Simulation summary

formula; system; method; remark; activation barrier (from the start of the path) [eV]; transition-state energy (relative to the separated reactants) [eV]; overall barrier (largest rise from any state to a later one, desorption included) [eV]
α-cristobalite SiO2(101) with 4.9 single silanols per nm²; "etch step (*O)3Hf(OH) + HF(g) → (*O)3HfF + H2O(g) (HF replacing OH; Hf in place of the reacting Si atom), 1.63 nm² cell"; rev-vdW-DF2//r2SCAN+rVV10; "r2SCAN+rVV10 missed its lab check on barriers; a barrierless path may exist; a higher saddle may lie on the way; the saddle covers only a later part of the step"; 0.41; -1.07; 1.01